Computed values

When the etch step (*Si)SiBr3 + HBr(g) → *SiH + SiBr4(g) (HBr breaking the last Si-Si back bond; once the site has reacted with 2 HBr) on Si(111), with one H on each top Si atom (1.15 nm² cell) is calculated with r2SCAN+rVV10 (remark: this method missed its lab check on barriers), the E_a (from the adsorbed state) is 1.31 eV, the TS energy relative to isolated reactants is 1.10 eV and the overall E_a (max. rise from any state to a later one, incl. desorption) is 1.31 eV.